DFT results

Compound; Symmetry; Functional; Elastic Debye temperature [K]
Zn5MgS4Te2; R3, #146; GGA-PBEsol; 284.2